Calculated properties

According to rev-vdW-DF2, the H2 adsorbate on Ir(111) precovered with acetylacetonate (acac) at an areal density of 3.1 nm⁻² (1.61 nm² cell, acac: acetylacetonate) (remark: an adsorbed state may be short-lived; only a state on top of the layer, and a chemisorbed one may have been missed; it may split as it lands; the layer has a lower arrangement that the search missed; the search may have missed a lower arrangement of the layer) has a H-H bond length of the adsorbed species of 0.75 Å.
According to transition-state theory on optB88-vdW//r2SCAN+rVV10, bis(ethylcyclopentadienyl)ruthenium adsorbed on a full inhibitor layer of butanethiol (bound by BuSH + OH* → C4H9S* + H2O; 5.2 per nm²) on amorphous InGaZnO4 with 6.9 OH per nm² (1.16 nm² cell, gas at 10 Pa) (remark: not checked against measurements; one patch of a glass that a learned potential made; the slab has a lower form; with estimated vibrations) has a log10 θeq of the intact molecule at 250 °C, neglecting reactions of -5.8.
At the transition-state theory on optB88-vdW//r2SCAN+rVV10 level, the reaction MoCl5 → MoCl5* (between the inhibitors) at a full inhibitor layer of benzotriazole (bound by benzotriazole → C6H4N3* + ½ H2; 5.0 per nm²), less one molecule per cell, on pristine (100) surface of TiN (1.78 nm² surface unit cell, gas-phase pressure of 10 Pa) (remark: not checked against measurements; from a constrained structure, not a true saddle; its electronic state is in doubt; the adsorbed precursor is ionized, so this holds only at about one per cell; the top may be a constrained point on the way into the layer; with estimated vibrations) shows an Arrhenius activation energy Ea with the adsorbed state as initial state, T = 400 °C of 1.56 eV, a log10 k_fwd (k_fwd in s⁻¹, adsorbed reactant) at 400 °C of 0.5 and a log10 of the site-normalized forward reaction rate in s⁻¹ at 400 °C, treating the reaction as irreversible of -4.9.
According to transition-state theory on HSE06-D3(BJ)//r2SCAN+rVV10, bis(diethylamino)silane adsorbed on a-SiO2 with a surface OH coverage of 4.1 per nm² (1.45 nm² surface unit cell, gas-phase pressure of 10 Pa) (remark: not checked against measurements; one patch of a glass that a learned potential made; the reference surface relaxed to a lower form; the slab has a lower form) has a log10 θeq of the intact molecule at 250 °C, neglecting reactions of -4.1.